Calculated properties

[PBEsol] Yb3InC [Pm-3m, cubic], [111] axis strained uniaxially by -1.5% (remark: doubtful: two programs disagree under PBEsol): volume = 23.8 Å³/atom
[rVV10] C10H10O4Se2 [P-1, triclinic]: volume = 10.3 Å³/atom
[MS-PBEl] CsInBiH [P3m1, trigonal]: volume = 35.2 Å³/atom
[r2SCAN0] TiPtPb [F-43m]: volume = 20.3 Å³/atom